crystal & symmetry & theory & energy of formation [eV per atom] & experiment \\
\hline
Fe$_3$Se$_4$Br & Pmn2$_1$ & r2SCAN+rVV10 & -0.3 & - \\
Na3Fe2O4 & C2221 & DFT (r2SCAN) & -1.6 & - \\
BaSiB$_2$Te$_6$ & P1 & HSEsol & -0.3 & - \\
vanadium sesquioxide & P2$_1$/m & r2SCAN+U & -2.3 & V2O3 (R-3c): formation enthalpy = -1228 kJ/mol \\